[DFT-PBEsol] Y3TaO7 (P-1), N substituting for O (site 1 of 7), 1 in 28: substitutional energy = 5.24 eV
[PET-OMat-S (machine-learned potential)] Mg7YZn5 (C2), Ga substituting for Zn (12-fold site), 1 in 10: substitutional energy = -0.16 eV
[r²SCAN+rVV10] chalcopyrite AgAlSe2 (I-42d), Pb substituting for Al, 1 in 10: substitutional energy = 2.35 eV
[DFT-HSE06] β-K2SO4-type dibarium silicate, vanadium at the Si position, 1 of 4 replaced: substitutional energy = 1.65 eV
[vdW-DF-cx] TiS3 (titanium trisulphide) (#11), Te at the S position (site 2 of 3), 1 of 24 replaced (remark: doubtful: it includes the strain energy of another functional's geometry): substitutional energy = 1.15 eV
[DFT (LDA)] NbRu2Al (#225), Fe at the Ru position, 1 of 16 replaced (remark: doubtful: it includes the strain energy of another functional's geometry): substitutional energy = 0.44 eV
[MACE-MPA-0 (machine-learned potential)] U3Fe2PtGa3 (#143), Au at the Fe position (next to 6 Ga and 3 U), 1 of 6 replaced: substitutional energy = -0.38 eV
[DFT-PBEsol] La2Pd4GaAs3 (C222), In substituting for Pd (site 3 of 3), 1 in 12: substitutional energy = 1.63 eV
[DFT-PBEsol] YB4 (yttrium tetraboride) (#127), P at the B position (site 1 of 3), 1 of 32 replaced: substitutional energy = 3.37 eV
[DFT-PBEsol] YSc2Pd4Zn (R-3m), Li substituting for Zn, 1 in 4: substitutional energy = 0.23 eV
[PET-OMat-S (machine-learned potential)] V6IrAl (#200), Ag at the Ir position, 1 of 4 replaced: substitutional energy = 3.09 eV
[AM05] InNbO4 (indium orthoniobate) (#13), Pt at the In position, 1 of 8 replaced (remark: doubtful: it includes the strain energy of another functional's geometry): substitutional energy = 4.26 eV
[DFT-r2SCAN] Sr2SnO4 (distrontium stannate) (#138), W at the Sn position, 1 of 4 replaced: substitutional energy = 0.20 eV
[DFT-HSE06] δ-AuSn, As at the Au position, 1 of 16 replaced: substitutional energy = 0.99 eV
[DFT-PBEsol] Sr3MgN (#221), O at the N position, 1 of 8 replaced (remark: doubtful): substitutional energy = -3.98 eV
[SevenNet-l3i5 (machine-learned potential)] Zr2C (C2/m), S substituting for C, 1 in 12: substitutional energy = -1.07 eV
[DFT-r2SCAN] TlCuHfS3 (#63), Bi at the Hf position, 1 of 6 replaced: substitutional energy = 5.12 eV
[r²SCAN+SOC] HfTi3Mo4C8 (#2), Si at the C position (site 2 of 3), 1 of 24 replaced (remark: doubtful: it includes the strain energy of another functional's geometry): substitutional energy = 2.96 eV
[vdW-DF-cx] Mg2PdBi (#123), Li at the Mg position, 1 of 16 replaced (remark: doubtful: it includes the strain energy of another functional's geometry): substitutional energy = 0.03 eV
[r²SCAN+SOC] Y2GaSnGe (#11), Li at the Ga position, 1 of 6 replaced (remark: doubtful: it includes the strain energy of another functional's geometry): substitutional energy = 0.84 eV
[DFT-r2SCAN] InB4P5 (#44), Si at the In position, 1 of 5 replaced: substitutional energy = -0.31 eV
[DFT (LDA)] ScNiAl4 (#11), Ga at the Al position (4-fold site), 1 of 16 replaced (remark: doubtful: it includes the strain energy of another functional's geometry): substitutional energy = 0.03 eV
[DFT (LDA)] In4Ga3As3Sb4 (P1), Cd substituting for In (site 1 of 4), 1 in 8 (remark: doubtful: it includes the strain energy of another functional's geometry): substitutional energy = 0.47 eV
[DFT-r2SCAN] Zr2AuAg (I4/mmm), Cd substituting for Au, 1 in 8: substitutional energy = 0.86 eV